GAM run on tetragonal Au2MgZnAs2 (P-4m2) (remark: doubtful: it relaxed to a cell whose proportions differ from the given one's by over 8%; without LO-TO splitting) finished: highest phonon wavenumber at q = 0 (without LO–TO splitting) = 189 cm⁻¹
r²SCAN run on orthorhombic silicon carbide (SiC) (Pmm2) finished: theoretical minimum direct energy gap = 0.751 eV; vs experiment: SiC (cubic, F-43m): smallest direct gap 6.0 eV (300 K)